AgInTeSe (Cc) by r2SCAN+rVV10 -> donor level depth E_C − E_D (hydrogenic model) 5.8 meV, a_B* of a hydrogen-like donor 103.1 Å, effective static dielectric constant seen by a point charge 12.0
barium bismuth indium sulfide (Ba2BiInS5) (#36) by r2SCAN -> donor level depth E_C − E_D (hydrogenic model) 11.8 meV, a_B* of a hydrogen-like donor 25.7 Å, effective static dielectric constant seen by a point charge 24.2
Mg2CdZnS4 (I-42m) by r2SCAN -> donor level depth E_C − E_D (hydrogenic model) 65.3 meV, a_B* of a hydrogen-like donor 14.8 Å, effective static dielectric constant seen by a point charge 7.4
ordered Mg0.2Cd0.8Te (#156) by r2SCAN+rVV10 -> donor level depth E_C − E_D (hydrogenic model) 19.1 meV, a_B* of a hydrogen-like donor 39.8 Å, effective static dielectric constant seen by a point charge 9.5
Ag2SnTeS2 (#44) by r2SCAN+rVV10 -> donor level depth E_C − E_D (hydrogenic model) 8.2 meV, a_B* of a hydrogen-like donor 71.0 Å, effective static dielectric constant seen by a point charge 12.3
lanthanum indium sulfide (LaInS3) (#62) by r2SCAN -> donor level depth E_C − E_D (hydrogenic model) 17.6 meV, a_B* of a hydrogen-like donor 16.7 Å, effective static dielectric constant seen by a point charge 24.1
Zn2SiTe4 (#82) by r2SCAN+rVV10 -> donor level depth E_C − E_D (hydrogenic model) 51.3 meV, a_B* of a hydrogen-like donor 12.5 Å, effective static dielectric constant seen by a point charge 11.3
K4SnSe4 (Pnma) by r2SCAN+rVV10 -> donor level depth E_C − E_D (hydrogenic model) 103.6 meV, a_B* of a hydrogen-like donor 9.0 Å, effective static dielectric constant seen by a point charge 8.4
BaGa2B2O7 (#63) by r2SCAN -> donor level depth E_C − E_D (hydrogenic model) 133.0 meV, a_B* of a hydrogen-like donor 7.1 Å, effective static dielectric constant seen by a point charge 8.1
Ag2HgGeS4 (#7) by r2SCAN -> donor level depth E_C − E_D (hydrogenic model) 11.9 meV, a_B* of a hydrogen-like donor 47.3 Å, effective static dielectric constant seen by a point charge 12.8
spinel cadmium aluminate (#227) by r2SCAN -> donor level depth E_C − E_D (hydrogenic model) 69.3 meV, a_B* of a hydrogen-like donor 11.3 Å, effective static dielectric constant seen by a point charge 9.2
In2SnI8 (C2/m) by r2SCAN+rVV10 -> donor level depth E_C − E_D (hydrogenic model) 135.88 meV, a_B* of a hydrogen-like donor 6.9 Å, effective static dielectric constant seen by a point charge 8.0